compound & system & functional & remark & result \\
\hline
β-Si3N4(0001) surface with 6.0 NH2/nm² and 6.0 NH/nm² & reaction N-H* + AlMe2(OiPr) → N-AlMe(OiPr)* + CH4 (first ligand exchange), 1.50 nm² cell & ωB97M-V//r²SCAN+rVV10 with a CCSD(T) cluster correction & r2SCAN+rVV10 missed its lab check on barriers & forward reaction barrier from the adsorbed state 1.58 eV; transition-state energy relative to the separated reactants -0.26 eV; reverse activation barrier measured from the adsorbed final state 1.46 eV \\
clean Si(001)-2×1, strained by −1.5% in its plane & reaction Si2H6(g) → SiH3* + SiH3* (dissociative adsorption; the two halves go to facing atoms of two dimer rows) at whichever two nearby dimer atoms give the lowest path (bare Si and bare Si), 2.29 nm² cell & HSE06-D3(BJ)//r²SCAN+rVV10 & r2SCAN+rVV10 missed its lab check on barriers; a state with two lone dangling bonds may have a lower, spin-polarized form & forward reaction barrier from the adsorbed state 0.45 eV; transition-state energy relative to the separated reactants -0.39 eV; reverse reaction barrier 1.89 eV; overall reaction barrier, maximum energy rise from any state to a subsequent state 0.45 eV \\
α-cristobalite SiO2(101) surface with a single-silanol density of 4.9 nm⁻² & reaction Ru(chd)(CO)3 → Ru(chd)(CO)2* + CO (neutral ligand's displacement; chd = 1,3-cyclohexadiene), 1.63 nm² cell & ωB97M-V//r²SCAN+rVV10 & not checked against measurements & forward reaction barrier from the adsorbed state 1.42 eV; transition-state energy relative to the separated reactants 0.76 eV; reverse activation barrier measured from the adsorbed final state 0.32 eV; E_a,overall incl. desorption (largest energy increase from any state to a later one) 1.42 eV \\
Si0.5Ge0.5(100), with OH on each dimer's Si and H on its Ge, on alternate sides of the row & reaction aniline → NHPh* + H* (by N-H scission, opening one of the surface's Si-Ge bonds), 1.22 nm² cell & HSE06-D3(BJ)//r²SCAN+rVV10 & r2SCAN+rVV10 missed its lab check on barriers; a higher saddle may lie on the way; one random arrangement of the alloy & transition-state energy relative to the adsorbed state 0.95 eV; transition-state energy relative to the separated reactants 0.12 eV \\
otherwise clean Ge(001)-2×1 with an in-plane strain of −1.5% & reaction BH2* → BH* + H* (decomposition of an adsorbed fragment; the group's H moves to a surface Ge atom that is three or more bonds from its site, and its B atom bonds to a surface Ge atom that is two bonds from its site) at the two atoms of one dimer (Ge-BH2 and Ge-H), 2.48 nm² cell & HSE06-D3(BJ)//r²SCAN+rVV10 & r2SCAN+rVV10 missed its lab check on barriers; a state with two lone dangling bonds may have a lower, spin-polarized form; the surface rearranged as it relaxed & barrier height 2.07 eV; reverse reaction barrier 1.37 eV \\
bare tungsten(110) & reaction RuCpEt(CO)2 → C9H9O2Ru* + H* (by C-H scission; RuCpEt(CO)2 = dicarbonyl(cyclopentadienyl)(ethyl)ruthenium), 1.13 nm² cell & optB88-vdW//r²SCAN+rVV10 & r2SCAN+rVV10 missed its lab check on barriers & transition-state energy relative to the adsorbed state 0.21 eV; transition-state energy relative to the separated reactants -3.43 eV \\
amorphous Si2N2O surface terminated with 1.7 NH2, 3.4 OH and 3.4 NH groups per nm² & reaction N-H* + MoF6 → N-MoF5* + HF, 1.18 nm² cell & HSE06-D3(BJ)//r²SCAN+rVV10 & r2SCAN+rVV10 missed its lab check on barriers; includes a surface proton's move; its edge-sharing tetrahedra may be unusually reactive; one patch of a glass that a learned potential made; the slab has a lower form & transition-state energy relative to the adsorbed state 1.13 eV \\
OH-terminated amorphous HfO2 (6.7 OH nm⁻²) & reaction O-H* + Hf(MeCp)2Me2 → O-Hf(MeCp)Me2* + MeCpH (Hf(MeCp)2Me2 = dimethylbis(methylcyclopentadienyl)hafnium) at a full inhibitor layer of aniline (bound by aniline + OH* → C6H6N* + H2O; 4.2 per nm²), 1.19 nm² cell & rev-vdW-DF2//r²SCAN+rVV10 & not checked against measurements; crowded by its periodic images; from a constrained structure, not a true saddle; one patch of a glass that a learned potential made & transition-state energy relative to the adsorbed state 6.62 eV \\